{"formula": "PtZn2O4", "sg": "Cmmm, orthorhombic", "xc": "MACE-MPA-0 (machine-learned potential)", "lowest optical phonon at the zone centre (negative if imaginary) [cm⁻¹]": 43.58}
{"formula": "ordered Nb0.5Ta0.5WSi", "sg": "Fmm2, orthorhombic", "xc": "DFT (r2SCAN)", "lowest optical phonon at the zone centre (negative if imaginary) [cm⁻¹]": 99.18}
{"formula": "MoHf", "sg": "Fd-3m, cubic", "xc": "PET-OMAD-S (machine-learned potential)", "lowest optical phonon at the zone centre (negative if imaginary) [cm⁻¹]": 127.0}
{"formula": "AgKRbAs", "sg": "P2_1/m, monoclinic", "xc": "r2SCAN+D3(BJ)-ATM", "lowest optical phonon at the zone centre (negative if imaginary) [cm⁻¹]": 60.00, "mean electronic relative permittivity": 6.102, "long-wavelength refractive index (mean over directions)": 2.470}